With r2SCAN, we obtain for monoclinic Al2ZnGeN4 (space group Pm) (in the unit cell of ZnAl2SnN4) a mean NN distance of 1.914 Å and a mean distance between the germanium site and the 4 closest atoms of 1.928 Å. With r2SCAN, we obtain for La2Ag3Al (space group Fmmm) (+4.5% shear strain between [001] and [010]) a mean NN distance of 2.866 Å, a shortest bond length from Ag to its first coordination sphere of 2.631 Å and a maximum first-shell bond length around silver of 2.890 Å. With r2SCAN+rVV10, we obtain for trigonal VMoW2Te8 (space group P3m1) (+1.5% (0001) biaxial strain, out-of-plane dimension fixed) a mean NN distance of 2.733 Å, a shortest bond length from Mo to its first coordination sphere of 2.738 Å and a maximum first-shell bond length around molybdenum of 2.739 Å. Calculations on Fe6BSi2 (space group P-62m) (+3% biaxial strain in the (0001) plane, other dimensions held) with r2SCAN yield a mean NN distance of 2.292 Å, a shortest bond length from Fe to its first coordination sphere of 2.123 Å and a maximum first-shell bond length around iron of 2.937 Å.